CsRbAgSbI₆ in P4mm, No. 99 by PET-MAD-S 1.6 (machine-learned potential) => energy of formation -1.1 eV per atom
sylvite (KCl), (0 0 1)-oriented surface, slab thickness = 18.7 Å by PBEsol => mean distance to the nearest neighbour 3.104 Å, distance between the film's outermost nuclei 15.62 Å, shortest distance between two atoms 3.090 Å
Sc3Al2N5 in C2/m, Sr substituting for Sc (site 2 of 2), 1 in 9 by PBEsol => calculated widest gap near the Fermi level 0.547 eV, calculated gap between filled and empty levels 0.000 eV
Cd₅ZnSe₃Te₃ in Cm, No. 8 by r²SCAN => volume 31 Å³ per atom
HfSiC₂ in P3m1, No. 156 by PBEsol => bulk modulus 177 GPa
L12 PdAu₃ in Pm3̄m, No. 221 by PBEsol => density of states within about 0.4 eV of the Fermi level 0.396 states/eV per atom
WMoSe₂Te₂ in P3m1, No. 156 by optB88-vdW => calculated widest gap near the Fermi level 0.709 eV, calculated gap between filled and empty levels 0.709 eV
ZrSnS4 in Imma, (110) surface, 5.1 Å film by PBEsol => electron affinity 5.0 eV